Nb(110) slab, initially bare, with F surface coverage of 26.1 atoms per square nanometre, 0.92 nm² cell by r²SCAN+rVV10 (remark: a rebuilt layer, which a real surface needn't reach; from a provisional projection) => mean F-Nb ICOHP (added F bonded to 3 Nb) -2.38 eV, mean F-Nb bond order ICOBI (added F bonded to 3 Nb) 0.25